DFT results

At the DFT-PBEsol level, V3Fe (Pm-3n) (-0.75% biaxial strain in the (001) plane) shows a softest optical mode frequency at q = 0 (negative if unstable) of 182.5 cm⁻¹.
At the DFT (r2SCAN) level, orthorhombic MgCuO2 (Cmme, no. 67) (-1.5% uniaxial deformation along [010]) (remark: without LO-TO splitting) shows a highest phonon wavenumber at q = 0 (without LO–TO splitting) of 578 cm⁻¹.
According to vdW-DF-C09, K4H2O2BrCl (Pm) has a mean atomic volume of 21.2 Å³ per atom.
At the DFT (r2SCAN) level, Zr4B2SnGe (P-6m2) (on the lattice of Nb4B2SnGe) shows a density of states N(E) averaged over approximately EF ± 0.2 eV of 0.380 states/eV per atom.
According to DFT (r2SCAN), monoclinic Rb2InSbTe4 (P2/m, no. 10) has an average electron effective mass of 0.34 mₑ.
According to DFT-PBEsol, monoclinic ZrSnSe2Te2 (C2/m, no. 12) has a ΔHf of -0.64 eV/atom.
According to WC, tetragonal Hf4RhZn (P4/mmm, no. 123) (+1% equibiaxial strain in (001)) has a calculated band-gap energy of 0.00 eV.
According to hybrid DFT (HSE06), orthorhombic CdMg3TeSSe2 (Amm2, no. 38) (remark: doubtful: it includes the strain energy of another functional's geometry) has a ΔHf of -1.17 eV/atom.